* HfMg₂O₄ (C2/m): r²SCAN vibrational frequency with the highest IR intensity 338 cm⁻¹, IR intensity of the most intense mode 1251 km/mol, total infrared intensity 5221 km/mol, ωLO,max 744 cm⁻¹
* CuLaSrSe₂S (Cmcm): r2SCAN+rVV10 and r2SCAN vibrational frequency with the highest IR intensity 251 cm⁻¹, IR intensity of the most intense mode 362 km/mol, total infrared intensity 1583 km/mol, ωLO,max 293 cm⁻¹